We ran DFT-r2SCAN on Sb6O8S in R-3 and found that its mean electronic relative permittivity is 6.496 and its long-wavelength refractive index (mean over directions) is 2.549.

When Al1 Se3 Sr1 Te1 Tl1 in Aem2 is calculated with DFT-r2SCAN (remark: doubtful), the mean electronic relative permittivity is 8.713 and the long-wavelength refractive index (mean over directions) is 2.952.

When Ga1 In1 N6 Sc4 in P2/m is calculated with DFT-PBEsol (remark: doubtful), the mean electronic relative permittivity is 9.649, the mean lattice thermal conductivity at 300 K is 5.286 W/(m K), the mean lattice thermal conductivity at 300 K with a single isotope of each element is 5.291 W/(m K) and the long-wavelength refractive index (mean over directions) is 3.106.

We ran DFT-PBEsol on Au3 Te4 V1 in P4̄3m (remark: doubtful) and found that its mean electronic relative permittivity is 13.32 and its long-wavelength refractive index (mean over directions) is 3.650.

When Cl3 In1 K1 in R3 (-0.5% biaxial strain in the (0001) plane) is calculated with AK13, the mean electronic relative permittivity is 2.729 and the long-wavelength refractive index (mean over directions) is 1.652.

We ran EV93 on B1 C4 Cu1 N4 in P4̄3m (-4.5% uniaxial strain along [001]) and found that its mean electronic relative permittivity is 3.187, its long-wavelength refractive index (mean over directions) is 1.785 and its birefringence (extraordinary less ordinary index) is -0.051.

When Al4B2N4AsP in Cm is calculated with DFT-PBEsol (remark: doubtful), the mean electronic relative permittivity is 7.201 and the long-wavelength refractive index (mean over directions) is 2.683.

When As2 O6 Ra1 in P3̄1m is calculated with DFT (LDA), the mean electronic relative permittivity is 3.535, the long-wavelength refractive index (mean over directions) is 1.880 and the birefringence (extraordinary less ordinary index) is -0.094.

We ran AK13 on Rb2SrCdCl6 in Fm-3m and found that its mean electronic relative permittivity is 2.303, its long-wavelength refractive index (mean over directions) is 1.518 and its birefringence (extraordinary less ordinary index) is 0.000.

When Be1 Hg1 Mg2 Te6 Zn2 in C2 is calculated with DFT-PBEsol (remark: doubtful), the mean electronic relative permittivity is 8.292 and the long-wavelength refractive index (mean over directions) is 2.880.

When Ba4 Ca1 Se5 in I4/mmm is calculated with r2SCAN+D4, the mean electronic relative permittivity is 4.829, the long-wavelength refractive index (mean over directions) is 2.197 and the birefringence (extraordinary less ordinary index) is 0.002.

When Sr3Al2As4 in C2/c is calculated with r2SCAN+D3(BJ), the mean electronic relative permittivity is 7.981 and the long-wavelength refractive index (mean over directions) is 2.825.

When Cd1 Cu2 Hf1 Se2 Te2 in Fmm2 (-0.5% biaxial strain in the (001) plane) is calculated with DFT-PBEsol (remark: doubtful), the mean electronic relative permittivity is 10.89 and the long-wavelength refractive index (mean over directions) is 3.300.

We ran DFT-PBEsol on Ag1 Ga1 Ge1 Se4 in I4̄ (remark: doubtful) and found that its mean electronic relative permittivity is 9.721 and its long-wavelength refractive index (mean over directions) is 3.118.

We ran DFT (LDA) on Hg1 Sc2 Se4 in P4̄2m (remark: doubtful) and found that its mean electronic relative permittivity is 8.162 and its long-wavelength refractive index (mean over directions) is 2.857.

In the lab, Al2 O3 (phase not stated) shows an electronic permittivity of 3.05. In the lab, Al2 O3 (sapphire, R-3c) shows a refractive index of 1.76 (visible). When Al2 O3 in Pbcn is calculated with DFT-r2SCAN, the mean electronic relative permittivity is 3.184 and the long-wavelength refractive index (mean over directions) is 1.784.

Experiment gives unstrained PbTe (Fm-3m) an electronic permittivity of 33 (300 K) and a refractive index of 5.66 (at 10000 nm, 300 K). When rock-salt PbTe (+1.5% uniaxial strain along [110]) is calculated with N12 (remark: doubtful), the mean electronic relative permittivity is 27.30 and the long-wavelength refractive index (mean over directions) is 5.225.

When Be1 Mg3 S3 Te1 in Cm is calculated with DFT-PBEsol, the mean electronic relative permittivity is 5.053 and the long-wavelength refractive index (mean over directions) is 2.248.

When Br4 Cs2 I2 Ti1 in I4/mmm is calculated with DFT-PBEsol (remark: doubtful), the mean electronic relative permittivity is 4.770 and the long-wavelength refractive index (mean over directions) is 2.184.

We ran HLE16 on BeAg2TiSe4 in I-4 and found that its mean electronic relative permittivity is 7.369 and its long-wavelength refractive index (mean over directions) is 2.715.

We ran PBEsol+U on MgCdZnWO6 in R3 and found that its mean electronic relative permittivity is 5.076, its long-wavelength refractive index (mean over directions) is 2.253 and its birefringence (extraordinary less ordinary index) is -0.037.

In the lab, unstrained Al2 O4 Sr1 (P21) shows a refractive index of 1.663 (at 589 nm, greatest principal value). When Al2 O4 Sr1 in C2 (+1.5% biaxial strain in the (010) plane) is calculated with r2SCAN+D4, the mean electronic relative permittivity is 2.742 and the long-wavelength refractive index (mean over directions) is 1.656.

We ran DFT-PBEsol on Ca4 O3 Te1 in Pm3̄m and found that its mean electronic relative permittivity is 5.101, its long-wavelength refractive index (mean over directions) is 2.259 and its birefringence (extraordinary less ordinary index) is 0.000.

When As1 Br5 K2 in C2 is calculated with DFT-PBEsol, the mean electronic relative permittivity is 3.124 and the long-wavelength refractive index (mean over directions) is 1.767.

When K1 Sc1 Te2 in P6₃/mmc (on the lattice of RbScTe2) is calculated with DFT (LDA) (remark: doubtful), the mean electronic relative permittivity is 8.845 and the long-wavelength refractive index (mean over directions) is 2.974.

When Cs1 K2 Nb3 O9 in P3m1 is calculated with DFT-PBEsol, the mean electronic relative permittivity is 5.399, the mean lattice thermal conductivity at 300 K is 4.704 W/(m K), the lattice thermal conductivity across the c axis at 300 K is 5.012 W/(m K), the lattice thermal conductivity along the c axis at 300 K is 4.087 W/(m K), the mean lattice thermal conductivity at 300 K with a single isotope of each element is 4.713 W/(m K) and the long-wavelength refractive index (mean over directions) is 2.324.

When Cl1 Na1 O2 in C2/c is calculated with AK13, the mean electronic relative permittivity is 2.229 and the long-wavelength refractive index (mean over directions) is 1.493.

When Cu2 Li1 Se4 V1 in P4̄2m is calculated with DFT-PBEsol (remark: doubtful), the mean electronic relative permittivity is 6.654 and the long-wavelength refractive index (mean over directions) is 2.579.

We ran DFT-PBEsol on Ba2Sb2O5 in P21/c and found that its mean electronic relative permittivity is 5.301 and its long-wavelength refractive index (mean over directions) is 2.303.

As measured, unstrained TiO2 (rutile, P42/mnm) has an electronic permittivity of 7.37 (weighted mean over directions) and a refractive index of 2.7 (in air). We ran DFT (LDA) on rutile TiO₂ in P4₂/mnm (+5.4% shear strain between [110] and [001]) and found that its mean electronic relative permittivity is 8.133 and its long-wavelength refractive index (mean over directions) is 2.852.

We ran DFT-r2SCAN on Nb1 O6 Pb1 Ta1 in Cm and found that its mean electronic relative permittivity is 4.600 and its long-wavelength refractive index (mean over directions) is 2.145.

We ran DFT-PBEsol on BeCu2BrCl3 in Cm and found that its mean electronic relative permittivity is 4.034 and its long-wavelength refractive index (mean over directions) is 2.009.